| Crystal | Symmetry | System | Method | Remark | Result |
|---|---|---|---|---|---|
| SiO2/GaN stack with interfaces on the polar GaN faces | - | O atom (bonded to 1 Si at 1.56 Å and 1 Ga at 1.78 Å with an angle of 143°; 5.1 Å from the defect's centre; 1.7 Å into the amorphous SiO2 from the interface at the N face (000-1) of GaN) at interstitial H (charge -1; 3.7 Å into the amorphous SiO2 from the interface at the N face (000-1) of GaN) in a stack | r²SCAN ΔSCF on HSE06 geometries | atoms' shifts narrowly missed their lab check; one small model of the interface | core-level O 1s binding-energy shift (relative to the same atom without the defect) -0.35 eV |
| α-cristobalite SiO2(101) surface with 4.9 single silanol groups per nm² | - | O atom (in C3H7O2Si; bonded to C; accepting 2 H bonds from O) of the adsorbed product of the step O-SiMe2(NMe2)* + HCOOH → O-SiMe2(O2CH)* + HNMe2 (earlier: SiMe2(NMe2)2 binds at O-H and loses NMe2 as HNMe2), adsorbed at an areal density of 0.61/nm² | HSE06 ΔSCF on r²SCAN+rVV10 geometries | not checked against measurements; the product may have lower forms | core-level O 1s binding-energy shift (relative to O bonded to C in gaseous HCOOH) -0.05 eV |
| SiO2 on fully relaxed (001) Si0.5Ge0.5 | - | O atom (bonded to 2 Si at 1.63 to 1.67 Å with an angle of 117°; 3.1 Å from the defect's centre; 0.4 Å into the amorphous SiO2 from the interface) at a Ge dangling bond (backed by two Si and one Ge) (charge +1; 1.7 Å into the Si0.5Ge0.5 from the interface) in a stack | PBEsol ΔSCF on HSE06 geometries | atoms' shifts narrowly missed their lab check; one small model of the interface; the alloy is an ordered stand-in; a final state kept from drawing electrons into an empty level | core-level O 1s binding-energy shift (relative to the same atom without the defect) 0.38 eV; initial-state part of the O 1s shift (relative to the same atom without the defect) 0.48 eV; final-state (screening) part of the O 1s shift (relative to the same atom without the defect) -0.10 eV |
| amorphous In-Ga-Zn-O (In:Ga:Zn = 4:2:3) | - | O atom (of a hydroxyl; neighbours Ga at 1.87 Å (which has 4 O), Zn at 1.96 Å (4 O); H at 0.999 Å; 1.0 Å from the defect) at interstitial H (charge -1; as a hydroxyl; nearest metals Ga at 2.4 Å, Zn at 2.6 Å, Zn at 2.8 Å, In at 2.9 Å and Ga at 3.0 Å) | HSE06 ΔSCF on r²SCAN geometries | a learned potential made the glass; metals trap two of the electrons, and in HSE06 such forms are almost never as stable as charge +1; without the cell's charged background, about 0.2 eV higher per unit of positive charge | core-level O 1s binding-energy shift (relative to its element's mean in the defect-free film) 1.88 eV |
| amorphous In-Ga-Zn-O (In:Ga:Zn = 1:1:2) | - | O atom (neighbours Ga at 1.86 Å (which has 4 O), Zn at 1.99 Å (4 O), In at 2.17 Å (4 O), Zn at 2.21 Å (5 O); 3.74 Å from the defect) at an O vacancy (charge 0; the missing O was bonded to 2 In and 2 Zn; nearest metals Zn at 1.7 Å, In at 1.8 Å, In at 2.5 Å, Zn at 2.6 Å and Zn at 3.5 Å) | r²SCAN ΔSCF | not checked against measurements; a learned potential made the glass | core-level O 1s binding-energy shift (relative to its element's mean in the defect-free film) -0.32 eV |
| clean RuAl(110) | - | O atom (in Cl2MoO2; bonded to Mo, and to Al and 2 Ru of the surface) of reacted MoO2Cl2 (split into Cl2MoO (on Al and Ru) and O (on Al and Ru)), adsorbed at an areal density of 1.00/nm² | PBEsol ΔSCF on r²SCAN+rVV10 geometries | not checked against measurements; other products may be lower | core-level O 1s binding-energy shift (relative to O bonded to Mo in gaseous MoO2Cl2, after adding the adsorbate-free surface's work function) -3.29 eV |
| amorphous HfO2 layer between (001)-oriented TiN electrodes with an additional 5.2 oxygen atoms per square nanometre | - | O atom (bonded to 1 B at 1.38 Å and 2 Hf at 2.15 to 2.26 Å; bonded to the added B; 3.5 Å into the amorphous HfO2 from the electrode's outer plane) at interstitial B (2.4 Å into the amorphous HfO2 from the electrode's outer plane) in a stack | r²SCAN ΔSCF | atoms' shifts narrowly missed their lab check; one small model of the interface; the stack has a lower, rebuilt form; includes a wider rearrangement of the stack | core-level O 1s binding-energy shift (relative to the same atom without the defect) 1.40 eV |
| amorphous indium gallium oxide with an atomic In:Ga ratio of 3:1 | - | O atom (neighbours Ga at 1.82 Å (which has 4 O), In at 2.05 Å (5 O), In at 2.22 Å (7 O); 2.52 Å from the defect) at an O vacancy holding two H (charge 0; as two H on metals; the missing O was bonded to 1 In and 2 Ga; nearest metals Ga at 1.8 Å, In at 2.2 Å, Ga at 2.5 Å, Ga at 2.9 Å and Ga at 3.5 Å) | HSE06 ΔSCF on r²SCAN geometries | not checked against measurements; a learned potential made the glass | core-level O 1s binding-energy shift (relative to its element's mean in the defect-free film) -0.21 eV |
| amorphous In-Ga-Zn-O (In:Ga:Zn = 1:3:6) | - | O atom (of those within 4 Å) whose 1s level changes most at interstitial H (charge -1) | LAK ΔSCF on r²SCAN geometries | not checked against measurements; a learned potential made the glass; without the cell's charged background, about 0.2 eV higher per unit of positive charge; some sites include a lasting rearrangement of the glass; most sites probably have a lower form | core-level O 1s binding-energy shift (relative to its element's mean in the defect-free film, mean over 16 sites) -0.19 eV; core-level O 1s binding-energy shift (relative to its element's mean in the defect-free film, lowest of 16 sites) -0.90 eV; core-level O 1s binding-energy shift (relative to its element's mean in the defect-free film, highest of 16 sites) 0.79 eV; core-level O 1s binding-energy shift (relative to its element's mean in the defect-free film, mean over the 3 sites where it's bonded to 2 Ga and 1 Zn) 0.07 eV; core-level O 1s binding-energy shift (relative to its element's mean in the defect-free film, mean over the 5 sites where it's bonded to 1 Ga and 2 Zn) -0.46 eV; core-level O 1s binding-energy shift (relative to its element's mean in the defect-free film, mean over the 3 sites where it's bonded to 1 Ga and 3 Zn) 0.15 eV |
| amorphous HfO2 on amorphous SiO2 | - | O atom (bonded to 3 Hf at 2.02 to 2.11 Å; 2.3 Å from the defect's centre; 1.2 Å into the amorphous HfO2 from the interface) at interstitial H (charge -1; 3.0 Å into the amorphous HfO2 from the interface) in a stack | PBEsol ΔSCF on HSE06 geometries | atoms' shifts narrowly missed their lab check; one small model of the interface | core-level O 1s binding-energy shift (relative to the mean line inside the amorphous HfO2 without the defect) 0.01 eV; initial-state part of the O 1s shift (relative to the mean line inside the amorphous HfO2 without the defect) -0.10 eV; final-state (screening) part of the O 1s shift (relative to the mean line inside the amorphous HfO2 without the defect) 0.11 eV |
| argutite (germanium(IV) oxide) | - | H-Al pair (H_i–Al_Ge), charge 0, atom: O with 2 Ge at 1.86 to 1.87 Å and 1 Al at 1.88 Å, 1.9 Å from the defect | r²SCAN ΔSCF | such values missed their lab check | core-level O 1s binding-energy shift (relative to the perfect crystal) -0.41 eV; initial-state part of the O 1s shift (relative to the perfect crystal) -0.61 eV; final-state (screening) part of the O 1s shift (relative to the perfect crystal) 0.20 eV |
| amorphous InGaZnO4 (cooled at 270 K/ps) | - | O atom (of a hydroxyl; neighbours Zn at 2.00 Å (which has 4 O), In at 2.16 Å (5 O), In at 2.60 Å (6 O); H at 0.977 Å; 0.98 Å from the defect) at interstitial H (charge +1; as a hydroxyl; nearest metals Zn at 2.3 Å, In at 2.5 Å, Zn at 2.8 Å, In at 2.9 Å and Zn at 3.1 Å) | LAK ΔSCF on r²SCAN geometries | a learned potential made the glass; without the cell's charged background, about 0.2 eV higher per unit of positive charge | core-level O 1s binding-energy shift (relative to its element's mean in the defect-free film) 1.70 eV |
| orthorhombic-phase Hf0.5Zr0.5O2 with TiN(111) top and bottom electrodes and 5.6 O atoms added per nm² | - | added O atom (bonded to 6 Ti at 2.12 to 2.25 Å; 1.1 Å into the electrode from the electrode's outer plane that the polarization points towards) at O on N's site (1.1 Å into the electrode from the electrode's outer plane that the polarization points towards) in a stack | r²SCAN ΔSCF | atoms' shifts narrowly missed their lab check; one small model of the interface; the oxide has a head-to-head domain wall; the shift's zero is unsure by a few tenths of an eV; includes this model's interface dipole | core-level O 1s binding-energy shift (relative to the mean line 3 to 5.5 Å from the metal in the orthorhombic Hf0.5Zr0.5O2 without the defect) 0.25 eV |
| wurtzite beryllium monoxide | P63mc, no. 186 | H in an interstitial position (H_i), charge +1, atom: O with 1 H at 0.96 Å and 3 Be at 1.68 Å, 1.0 Å from the defect | r²SCAN ΔSCF | such values missed their lab check | core-level O 1s binding-energy shift (relative to the perfect crystal) 2.51 eV; initial-state part of the O 1s shift (relative to the perfect crystal) 2.22 eV; final-state (screening) part of the O 1s shift (relative to the perfect crystal) 0.29 eV |
| rutile titanium(IV) oxide | P42/mnm, no. 136 | H-H pair (H_i–H_i), charge +2, atom: O with 1 H at 0.98 Å and 3 Ti at 2.09 to 2.18 Å, 1.0 Å from the defect | PBEsol ΔSCF on r²SCAN geometries | such values missed their lab check | core-level O 1s binding-energy shift (relative to the perfect crystal) 1.56 eV |
| amorphous Al2O3 on amorphous InGaZnO4 | - | O atom (bonded to 3 Al at 1.76 to 1.89 Å; 2.7 Å from the defect's centre; 2.4 Å into the amorphous Al2O3 from the interface) at an O vacancy (charge +2; 2.0 Å into the amorphous Al2O3 from the interface) in a stack | PBEsol ΔSCF on HSE06 geometries | atoms' shifts narrowly missed their lab check; one small model of the interface; includes a wider rearrangement of the stack; the band offset between the layers probably has the wrong sign | core-level O 1s binding-energy shift (relative to the mean line inside the amorphous InGaZnO4 without the defect) 0.45 eV; initial-state part of the O 1s shift (relative to the mean line inside the amorphous InGaZnO4 without the defect) -0.84 eV; final-state (screening) part of the O 1s shift (relative to the mean line inside the amorphous InGaZnO4 without the defect) 1.29 eV |